First-principles data

formula, case, theory, remark, result
gaseous YI2, name: yttrium diiodide, r2SCAN-D4//ωB97X-D3(BJ), not checked against measurements, vertical ionization energy 6.44 eV; adiabatic ionization energy 6.37 eV; adiabatic electron affinity 1.41 eV
interstitial F at the (211) twin boundary in C11b MoSi2, one solute atom per 0.85 nm², GGA-PBEsol, not checked against measurements, Rice-Wang change in the work of separation per solute atom (negative if embrittling) (solute at its most stable site on either fracture surface) -3.60 eV
"one Al atom on free-standing pristine monolayer h-BN, at 4% biaxial tension", where it lands, r2SCAN+rVV10, this method missed its lab check, distance from the sheet's mid-plane 2.32 Å
"slab model of the monoclinic ZrO2 (010) surface (P21/c, free-standing, 6 cation layers)", after adsorption of 3 H2O per 27 Å² on each of the two surfaces, PBEsol on r2SCAN+rVV10 geometries, the same calculation in r2SCAN+rVV10 missed its lab check, "surface energy (mean of both faces, relative to the crystal and free H2O at 0 K) -0.60 J/m²; energy change from the bare film (per H2O taken up, negative if favorable) -1.076 eV"
pristine Ru(0001), "tris(dimethylamino)silane adsorbed, supercell area of 1.01 nm²", r2SCAN+rVV10, -, shortest distance from the molecule's N to the surface's Ru 2.23 Å; elongation of the molecule's most stretched Si-N bond on adsorption 5 %; net Bader charge of the adsorbed molecule -0.01 e
the aqueous equilibrium [Zn(H2O)6]²⁺ + C6H5O⁻ ⇌ [Zn(C6H5O)(H2O)5]⁺ + H2O, "ligand, in any protonation state: phenolate", ωB97M-V/C-PCM//B3LYP-D4 with no outer waters, the same calculation in ωB97M-V/SMD missed its lab check, log10 of the binding constant at 25 °C 11.6
"Si(100)-(2×1), with one H on each dimer atom", "N atom (in C4H13N2Si; bonded to 2 C and Si; one of 2 alike) of the adsorbed product of the step Si-H* + SiH(NMe2)3 → Si-SiH(NMe2)2* + HNMe2, coverage 0.85 per nm²", HSE06 ΔSCF on r2SCAN+rVV10 geometries, not checked against measurements; the product may have lower forms, core-level N 1s binding-energy shift (relative to N bonded to 2 C and Si in gaseous SiH(NMe2)3) -0.90 eV
"fluorinated rutile SnO2(110), with 9.3 F per nm²", "reaction SnH2* + F* + H2(g) → SnH3* + HF(g) at a top Sn atom (originally bonded to 5 O and 1 F), 1.29 nm² cell", rev-vdW-DF2//r2SCAN+rVV10, not checked against measurements; a state may be metastable; sensitive to the slab's thickness, reaction energy of the ligand's uptake 1.68 eV
amorphous 10:1:1 indium-gallium-zinc oxide, "In atom (neighbours O at 2.08, 2.12, 2.18 and 2.31 Å; H at 1.80 Å; nearest metal In at 3.17 Å; 1.8 Å from the defect) at an O vacancy holding one H (charge -1; as H on metal; the missing O was bonded to 4 In; nearest metals In at 2.2 Å, In at 2.4 Å, In at 2.5 Å, In at 2.6 Å and In at 2.6 Å)", LAK on r2SCAN geometries, "such values missed their lab check, which had only other elements; a learned potential made the glass; it may ionize in a larger cell; metals trap two of the electrons, and in HSE06 such forms are almost never as stable as charge +1", quadrupole coupling C_Q of ¹¹⁵In -217 MHz; field-gradient asymmetry η 0.17
6-atom Co nanocluster on adsorbate-free beta-Si3N4(0001), "most stable configuration found, no reaction with the surface", rev-vdW-DF2, "the same calculation in r2SCAN+rVV10 missed its lab check; an atom lies within the surface; the surface is metastable, as it has a lower form", energy to detach one atom as an isolated adatom 0.20 eV
"nitrogen-on-oxygen substitutional defect in InGaZnO4 (amorphous, 3 K/ps cooling)", "oxygen site, original nearest neighbors: Ga 1.87 Å, Zn 2.06 Å, In 2.12 Å", HSE06 (relaxed in HSE06), "a learned potential made the glass; not checked against measurements, and a related check on crystals missed; one site in one model", transition level below conduction band (+1/0) 0.96 eV; transition level below conduction band (0/-1) 1.24 eV; transition level above valence band (+1/-1) 1.47 eV; transition level above valence band (+1/0) 1.61 eV; transition level above valence band (0/-1) 1.33 eV
amorphous SiO2 with 4.1 OH per nm², "reaction O-H* + WCl5 → O-WCl4* + HCl at a full inhibitor layer of (dimethylamino)trimethylsilane (bound by SiMe3(NMe2) + H* → SiC3H9* + C2H7N; 2.8 per nm²), 1.45 nm² cell, gas at 10 Pa", transition-state theory on r2SCAN+rVV10, not checked against measurements; one patch of a glass that a learned potential made; the slab has a lower form; with estimated vibrations, log10 of the prefactor of the reaction from the adsorbed state in s⁻¹ (400 °C) 12.6; log10 of the rate constant of the reaction from the adsorbed state in s⁻¹ (400 °C) -3.1
gaseous ScBr⁻, "doublet, anion of: scandium monobromide", ωB97X-D3(BJ), -, Hirshfeld charge on the Sc atom -0.56 e; Hirshfeld charge on the Br atom -0.44 e; Hirshfeld spin population on the Sc atom 0.99; Hirshfeld spin population on the Br atom 0.01
HNiPr2 on clean Cu(111), "coverage 1.14 × 10¹⁴ cm⁻², molecular state", r2SCAN+rVV10, -, net Bader charge on the adsorbate 0.03 e; work function change on adsorption -1.43 eV
amorphous In-Ga mixed oxide with a molar In-to-Ga ratio of 3:1, "O atom (bonded to 3 In at 2.06 to 2.11 Å) (the higher in coupling of 2 such), non-defective cell, melt-quench realization 2", r2SCAN with semicore states, such values missed their lab check; a learned potential made the glass, quadrupole coupling C_Q of ¹⁷O 5.54 MHz
gas-phase reaction WCl5(py) → WCl5 + pyridine, py: pyridine, PBE0-D3(BJ), this method missed its lab check; spin-orbit coupling is treated only roughly, bond dissociation enthalpy at 298 K 121.0 kJ/mol; reaction entropy at 298 K and 1 bar 172 J/(mol K)